Computed values

According to optB88-vdW, Mg2PdGa8 (space group Cmmm) has a density of states within about 0.4 eV of the Fermi level of 0.363 states/eV per atom.

According to r²SCAN+SOC, Ga4N2PAs (space group Cm) has a density of states within about 0.4 eV of the Fermi level of 0.080 states/eV per atom.